First-principles data

When an O atom (bonded to 1 In and 2 Ga; 3.70 Å from the defect) at interstitial H (charge -1; as a hydroxyl; nearest metals Ga at 2.3 Å, Ga at 2.4 Å, In at 2.7 Å, In at 2.8 Å and In at 3.0 Å) in amorphous indium gallium zinc oxide with an atomic ratio of In:Ga:Zn = 2:3:1 is calculated with LAK on r2SCAN geometries (remark: such values missed their lab check; a learned potential made the glass; metals trap two of the electrons, and in HSE06 such forms are almost never as stable as charge +1; includes a lasting rearrangement of the glass), the oxygen-17 quadrupolar coupling C_Q is 3.95 MHz. We ran r2SCAN+rVV10 on the band of the C-H stretch of CH bonded to two C and Ru (7 modes per cell) at the reacting site after the step RuCp2 → C10H9Ru* + H* (RuCp2 dissociates at a C-H bond of a ring) on bare Ru(0001) surface (cell area 1.0 nm²) (remark: such values missed their lab check in r2SCAN+rVV10; the product may have lower forms) and found that its harmonic frequency ω of the band's lowest-frequency mode is 3187 cm^-1 and its harmonic wavenumber of the highest mode in the band is 3232 cm^-1. We ran one-shot HSE06 on r2SCAN+rVV10 orbitals and geometries on an unsupported (010) nanosheet comprising 6 cationic layers of orthorhombic Pca21-HfO₂ (polar axis along c, 1 NH₃ adsorbed on each surface per 26 Å² cell) (remark: not checked against measurements; the bare film is only metastable) and found that its integral adsorption energy per NH₃, starting from the uncovered film (negative for exothermic uptake) is -1.433 eV. We ran HSE on O interstitial near the amorphous ZrO₂/amorphous Al₂O₃ interface (4.9 Å deep in the a-Al₂O₃ layer measured from interface 1, with bonds to 2 Al and 1 O when charged +2, and to 4 Al when charged -2) (remark: one site in one model) and found that its net spin magnetic moment in charge state -2 is 0.00 μB, its d_min of the O atom (bond to Al, q = -2) is 1.757 Å and its IAO charge of the O atom, charge state -2 is -0.90 e.